Simulation summary

Compound	Case	Theory	Remark	Result
reaction Mo((CH3)3CN)2(N(CH3)2)2* → Mo((CH3)3CN)2(CH3NCH2)(N(CH3)2)* + H* on Si-terminated hexagonal MoSi2(10-11)	-	rev-vdW-DF2	this method puts whole depositions too far uphill	ΔrE for separately adsorbed species -0.60 eV
*Ti(C2H5)Cl3 → *Ti(C2H4)Cl3 + *H on Al3Ti(110) (Al-terminated)	-	RPBE//rev-vdW-DF2	this method puts whole depositions too far uphill	ΔrE for separately adsorbed species 0.53 eV
amorphous Al2O3 with 7.2 OH per nm²	reaction [C2H5O]* + Hf(NMe2)4 → NMe2* + [C2H5O]Hf(NMe2)3 (Hf(NMe2)4 = tetrakis(dimethylamido)hafnium) at a full inhibitor layer of ethanol (bound by EtOH + OH* → C2H5O* + H2O; 5.4 per nm²), 1.11 nm² cell	HSE06-D3(BJ)//r2SCAN+rVV10	not checked against measurements; in the adsorbed product the ligand only bridges to the surface; one patch of a glass that a learned potential made; the slab has a lower form	energy change of reaction from isolated reactants to adsorbed products 0.03 eV
loss of one O atom from adsorbed CH3C(O)O to the Cu(111) surface, leaving CH3CO* and O*	-	r2SCAN+rVV10//rev-vdW-DF2	not checked against measurements	ΔrE for separately adsorbed species 1.48 eV
SiI3OC(CH3)(CHC(CH3)(O))(ads) → SiI2OC(CH3)(CHC(CH3)(O))(ads) + I(ads) on NiSi2(111) (Si-terminated)	-	r2SCAN+rVV10//rev-vdW-DF2	not checked against measurements; a lower, chelated state may have been missed	ΔrE for separately adsorbed species -1.24 eV
adsorbate reaction BI* + H* ⟶ HI* + B* on the (321) surface of molybdenum	-	rev-vdW-DF2	not checked against measurements	ΔrE for separately adsorbed species 0.95 eV
amorphous SiO2 surface with an OH density of 4.1 nm⁻²	reaction O-H* + MoCl5 → O-MoCl4* + HCl at a full inhibitor layer of (dimethylamino)trimethylsilane (bound by SiMe3(NMe2) + H* → SiC3H9* + C2H7N; 2.8 per nm²), 1.45 nm² cell	r2SCAN+rVV10	not checked against measurements; one patch of a glass that a learned potential made; the slab has a lower form	energy change of reaction from isolated reactants to adsorbed products 1.31 eV
loss of one H atom from adsorbed Ir(CH2CHCH2)(CO)3 to the Ir(111) surface, leaving Ir(CH2CCH2)(CO)3* and H*	-	r2SCAN+rVV10//rev-vdW-DF2	this method puts whole depositions too far uphill; a bond is so stretched that an adsorbate may be little more than its pieces; a ligand is bound by another atom than usual	ΔrE for separately adsorbed species -0.32 eV
reaction Al(iPr-amd)(CH3)* → Al(CH3)* + iPr-amd* on Al-terminated θ-CuAl2(001)	iPr-amd: N,N'-diisopropylacetamidinate	RPBE//rev-vdW-DF2	this method puts whole depositions too far uphill	ΔrE for separately adsorbed species -0.69 eV
reaction Ta((CH3)3CN)(N(CH3)2)* → Ta(N(CH3)2)* + (CH3)3CN* on Al-terminated Al3Ta(110)	-	optB88-vdW//rev-vdW-DF2	this method puts whole depositions too far uphill	ΔrE for separately adsorbed species 1.01 eV
Langmuir–Hinshelwood step RhF6* + AlH2* → RhF5* + AlH2F* on Rh(111)	-	r2SCAN+rVV10//rev-vdW-DF2	this method puts whole depositions too far uphill; the energy of spin polarization is rev-vdW-DF2's; a bond is so stretched that an adsorbate may be little more than its pieces; the slab's lower magnetic state isn't used	ΔrE for separately adsorbed species -3.89 eV
the reaction CCO* → C2* + O* on W(110)	-	optB88-vdW//rev-vdW-DF2	not checked against measurements	ΔrE for separately adsorbed species -2.31 eV
amorphous HfO2 with 6.7 OH per nm²	reaction triazole → C2H2N3* + H* (by N-H scission; triazole = 1,2,4-triazole), 1.19 nm² cell	HSE06-D3(BJ)//r2SCAN+rVV10	not checked against measurements; one patch of a glass that a learned potential made	energy change of reaction from isolated reactants to adsorbed products -1.18 eV
the reaction C2* → 2 C* on Sc/Si-terminated ScSi(010) (axes c < a < b)	-	RPBE//rev-vdW-DF2	not checked against measurements	ΔrE for separately adsorbed species 1.60 eV
reaction Ru(Me-amd)2* → Ru(CH3NC(CH2)NCH3)(Me-amd)* + H* on Ru(10-11)	Me-amd: N,N'-dimethylacetamidinate	rev-vdW-DF2	this method puts whole depositions too far uphill	ΔrE for separately adsorbed species -0.45 eV
clean β-Ga2O3(010) surface	etch step HF(g) → F (on 1 Ga) + H (on 1 O) (HF splitting its H-F bond, starting over Ga and O), 1.37 nm² cell	rev-vdW-DF2//r2SCAN+rVV10	not checked against measurements; the surface is metastable, as it has a lower form	E_rxn (product minus isolated reactants) -1.94 eV; energy of the same dissociation (from the separated reactants to its lowest product found, which may be bonded otherwise than in the equation) -2.17 eV
reaction Ta(HN(CH3)2)N* → TaN* + HN(CH3)2* on N-terminated ε-TaN(10-11)	-	optB88-vdW//rev-vdW-DF2	this method puts whole depositions too far uphill	ΔrE for separately adsorbed species -0.19 eV
the reaction SiClOCH3* → CH3O* + SiCl* on Si-terminated NbSi2(10-12)	-	RPBE//rev-vdW-DF2	not checked against measurements	ΔrE for separately adsorbed species -0.61 eV
the reaction SiHCl2* → SiCl2* + H* on Si-terminated IrSi(011) (axes b < a < c)	-	r2SCAN+rVV10//rev-vdW-DF2	not checked against measurements	ΔrE for separately adsorbed species -0.38 eV
a-MoO3 with 4.1 OH/nm² (Mo native oxide model)	reaction Hf(NMe2)4 → Hf(NMe2)3* + NMe2* (Hf(NMe2)4 = tetrakis(dimethylamido)hafnium) at a full inhibitor layer of aniline (bound by aniline + OH* → C6H6N* + H2O; 2.7 per nm²), 1.46 nm² cell	optB88-vdW//r2SCAN+rVV10	not checked against measurements; one patch of a glass that a learned potential made	energy change of reaction from isolated reactants to adsorbed products -1.94 eV
CHCCHCC(a) → CHCC(a) + CHC(a), IrAl(110), Al/Ir termination	-	RPBE//rev-vdW-DF2	not checked against measurements	ΔrE for separately adsorbed species 1.17 eV
amorphous SiOₓ with x = 1.75 (modelled as Si40O70)	reaction Si-O + HF → Si-F + H-O of one molecule with one Si-O bond, at one 1.63 Å bond picked for a low transition state, with the attacked Si bonded to 4 O, and the leaving O to 2 Si at an angle of 119° to the bond	r2SCAN on r2SCAN+rVV10 geometries	the same calculation in r2SCAN+rVV10 missed its lab check on reaction energies; the glass is a bond-switching model; the attacked bond doesn't fully break	energy of reaction from the separated gas molecule and glass, negative when energetically favored 0.05 eV
(0001)-oriented 4H-SiC whose topmost Si atoms each carry one OH	reaction OH* + BuSH → SBu* + H2O (BuSH = butanethiol), 0.98 nm² cell	rev-vdW-DF2//r2SCAN+rVV10	not checked against measurements; on the hexagonally stacked one of this polytype's two terraces	energy change of reaction from isolated reactants to adsorbed products 0.53 eV; overall reaction energy, separated reactants to separated products 0.81 eV; reaction energy for desorption of the gaseous product 0.28 eV
clean TiN(100)	reaction triazole → C2H3N3* (with its ring open; triazole = 1,2,4-triazole), 1.16 nm² cell	RPBE//r2SCAN+rVV10	not checked against measurements	energy change of reaction from isolated reactants to adsorbed products -0.97 eV
clean (0001) surface of cobalt	reaction Ru(tmm)(CO)3 → C7H5O3Ru* + H* (by C-H scission; Ru(tmm)(CO)3 = tricarbonyl(trimethylenemethane)ruthenium) at a full inhibitor layer of acetylacetone (enol) (bound by Hacac → C5H7O2* + ½ H2; 2.7 per nm²), less one molecule per cell,, 1.47 nm² cell	rev-vdW-DF2//r2SCAN+rVV10	not checked against measurements; no path to this product was searched; the inhibitors move aside, over an unknown barrier	energy change of reaction from isolated reactants to adsorbed products -2.09 eV
Si(100)-(2×1) with H-Si-Si-H surface dimers (one H per dimer atom)	reaction Si-H* + Mo(PhEt)2 → Si-Mo(PhEt)(PhEt·H)* (Mo(PhEt)2 = bis(ethylbenzene)molybdenum), 1.18 nm² cell	rev-vdW-DF2//r2SCAN+rVV10	not checked against measurements; a structure isn't fully relaxed	energy change of reaction from isolated reactants to adsorbed products 0.09 eV
the reaction TiCp2* → Ti(cyclo[CCHCHCHCH])(Cp)* + H* on Si-terminated C54-TiSi2(111)	-	rev-vdW-DF2	this method puts whole depositions too far uphill	ΔrE for separately adsorbed species -0.66 eV
bare NiSi(010), in the setting Pnma, whose b is the shortest axis	reaction BuSH → SBu* + H* (by S-H scission; BuSH = butanethiol), 1.13 nm² cell	r2SCAN+rVV10	not checked against measurements; the slab has a lower form	energy change of reaction from isolated reactants to adsorbed products -2.49 eV
loss of one H atom from adsorbed CH3CH2NHCH3 to the Ni(111) surface, leaving CH3NHCH2CH2* and H*	-	optB88-vdW//rev-vdW-DF2	not checked against measurements	ΔrE for separately adsorbed species 0.13 eV
amorphous TiO2 surface with an OH density of 4.1 nm⁻²	reaction O-H* + HfCpCl3 → O-Hf(C5H5)Cl2* + HCl (HfCpCl3 = trichloro(cyclopentadienyl)hafnium), 1.46 nm² cell	optB88-vdW//r2SCAN+rVV10	not checked against measurements; one patch of a glass that a learned potential made	energy change of reaction from isolated reactants to adsorbed products -1.32 eV; overall reaction energy, separated reactants to separated products -0.78 eV; reaction energy for desorption of the gaseous product 0.54 eV
amorphous AlN	reaction Al-N + HCl → Al-Cl + H-N of one molecule with one Al-N bond, mean over 3 typical bonds	rev-vdW-DF2 on r2SCAN+rVV10 geometries	the same calculation in r2SCAN+rVV10 missed its lab check on reaction energies; a learned potential made the glass; the search is unsure in glasses with a metal; at some sites the attacked bond doesn't fully break	energy of reaction from the separated gas molecule and glass, negative when energetically favored 2.56 eV
β-Si3N4(0001) with 6.0 OH and 6.0 NH per nm²	reaction O-H* + HfCl4 → O-HfCl3* + HCl at a full inhibitor layer of (dimethylamino)trimethylsilane (bound by SiMe3(NMe2) + H* → SiC3H9* + C2H7N; 2.0 per nm²), 1.50 nm² cell	r2SCAN+rVV10	not checked against measurements; the slab has a lower form	overall reaction energy, separated reactants to separated products 0.56 eV